Crystal & System & Method & Remark & Most stable charge state over the full E$_F$ range of the a-In$_2$O$_3$ bandgap [e] \\
\hline
near-interfacial V_O in an amorphous HfO$_2$/In$_2$O$_3$ bilayer, both layers amorphous & 2.6 Å into the amorphous In2O3 from interface 2, at a site bonded to 4 In & DFT-r2SCAN & one site in one model; shallow levels aren't counted; a lower structure may be missing & 2 \\